First-principles data

DFT-PBEsol predicts that B2 AlIr has an intrinsic resistivity at 300 K of 3.4 uOhm cm.
DFT (r2SCAN) predicts that ScBiBa2O6 (space group Fm-3m) has a total (electronic + ionic) dielectric constant of 26.8.